* Pr8CoGa3 in P6_3mc: r2SCAN meta-GGA site moments without 4f moments (Co) 1.18 μB
* SmMnTeO6 in Cc: r²SCAN+U site moments without 4f moments (Mn) 3.36 μB